DFT results

Q: What does PBEsol give for full-Heusler SnRh2Zr?
A: The density of states N(E) averaged over approximately E_F ± 0.2 eV is 0.938 states/eV per atom and the average v_F is 2.897 10⁵ m/s.

Task: estimate the vdW-DF2 result for AuInAs2 (space group C2/m) ((001) plane strained biaxially by -0.8%).
Answer: density of states N(E) averaged over approximately E_F ± 0.2 eV 0.245 states/eV per atom and average v_F 8.506 10⁵ m/s

Task: estimate the r²SCAN result for AlY2Si (space group Amm2).
Answer: density of states N(E) averaged over approximately E_F ± 0.2 eV 0.615 states/eV per atom, average v_F 3.387 10⁵ m/s, Voigt–Reuss–Hill shear modulus 56.86 GPa, isotropic Young's modulus in the Voigt–Reuss–Hill (VRH) scheme 137.6 GPa, ν (Hill average) 0.210 and longitudinal sound velocity v_l (polycrystalline) 6.133 km/s

Task: estimate the HSE06 result for Rh2V (space group I4/mmm).
Answer: density of states N(E) averaged over approximately E_F ± 0.2 eV 0.665 states/eV per atom, average v_F 6.204 10⁵ m/s, Voigt–Reuss–Hill shear modulus 95.96 GPa, isotropic Young's modulus in the Voigt–Reuss–Hill (VRH) scheme 256.7 GPa, C11 462.3 GPa and C12 132.2 GPa

Task: estimate the r²SCAN result for CdPt2Sc (space group P4/mmm).
Answer: density of states N(E) averaged over approximately E_F ± 0.2 eV 0.267 states/eV per atom and average v_F 8.141 10⁵ m/s

Task: estimate the PBEsol result for BiDyBa2O6 (space group Fm-3m) (remark: doubtful: the average over energy may be far from the value at the Fermi level itself, and can even change the other way).
Answer: density of states N(E) averaged over approximately E_F ± 0.2 eV 0.338 states/eV per atom

Q: What does r²SCAN give for Ti3Sn (space group Cmcm) (-3% biaxial strain in the (001) plane)?
A: The density of states N(E) averaged over approximately E_F ± 0.2 eV is 0.847 states/eV per atom, the strain energy E_s is 27.26 meV atom⁻¹ and the average in-plane normal stress (+ tensile, − compressive) is -8.698 GPa.

Task: estimate the LDA result for Al2SnCo (space group Cmcm) (lattice fixed to that of CoGaAl2).
Answer: density of states N(E) averaged over approximately E_F ± 0.2 eV 0.426 states/eV per atom

Q: What does PBEsol give for InMg2SrGe (space group I4mm) (under 1.5 GPa)?
A: The density of states N(E) averaged over approximately E_F ± 0.2 eV is 0.272 states/eV per atom.

Q: What does r²SCAN give for Ni7Mn (space group Cmmm) (lattice fixed to that of MnPd7)?
A: The density of states N(E) averaged over approximately E_F ± 0.2 eV is 0.896 states/eV per atom, the spin polarization P close to the Fermi level is -63.15 % and the highest spin moment of any atom is 4.068 μB.

Q: What does PBEsol give for Ru3Nb (space group P6_3/mmc)?
A: The density of states N(E) averaged over approximately E_F ± 0.2 eV is 1.347 states/eV per atom, the Voigt–Reuss–Hill shear modulus is 98.69 GPa, the isotropic Young's modulus in the Voigt–Reuss–Hill (VRH) scheme is 266.2 GPa, the C11 is 395.7 GPa, the C12 is 260.1 GPa and the C13 is 209.2 GPa.

Task: estimate the PBEsol result for PtPd2CoS6 (space group R-3) (lattice fixed to that of CoPd2PtSe6).
Answer: density of states N(E) averaged over approximately E_F ± 0.2 eV 0.617 states/eV per atom

Q: What does r²SCAN give for TiCo7 (space group Fm-3m) (remark: doubtful)?
A: The density of states N(E) averaged over approximately E_F ± 0.2 eV is 0.617 states/eV per atom, the spin polarization P close to the Fermi level is -75.08 % and the highest spin moment of any atom is 2.083 μB.

Task: estimate the OFR2 result for PbCoNb (space group P-62m).
Answer: density of states N(E) averaged over approximately E_F ± 0.2 eV 0.950 states/eV per atom, spin polarization P close to the Fermi level 7.67 % and highest spin moment of any atom 0.682 μB

Q: What does HSE12 give for Al2ZnNi3 (space group P4/mmm)?
A: The density of states N(E) averaged over approximately E_F ± 0.2 eV is 0.255 states/eV per atom.

Task: estimate the r²SCAN result for SnGe4C (space group Cm) (-1% [001] uniaxial strain).
Answer: density of states N(E) averaged over approximately E_F ± 0.2 eV 0.088 states/eV per atom, strain energy E_s 0.784 meV atom⁻¹ and uniaxial normal stress (compression negative) -1.078 GPa